DFT results

AlGaHgTe2SSe (P1) by GGA-PBEsol → hole conductivity effective mass (directional harmonic mean) 0.227 m_e, VRH shear modulus G 18.99 GPa, Young's modulus (Voigt–Reuss–Hill average) 48.10 GPa, Γ-point frequency of the computational cell's topmost phonon branch 406.9 1/cm, E_mix (ref. HgGaAlS3Se and HgGaAlTe3Se, both P1) 12.09 meV per atom, Poisson's ratio (Voigt–Reuss–Hill average) 0.266
Hf2PbCaO6 (Imm2) by SG4 → hole conductivity effective mass (directional harmonic mean) 1.669 m_e